Simulation summary

hybrid DFT (HSE06) run on monoclinic HfO2 [P21/c], Si on Hf's site next to W on Hf's site, net spin 0 μB at charge +2 and 1 μB at charge +1 (remark: the host also self-traps holes; such energies were too low in their lab check) finished: vertical optical emission energy, defect to valence band, charge +1 before capture = 2.27 eV, vertical absorption energy for exciting a valence band electron to the defect at charge +2 = 4.10 eV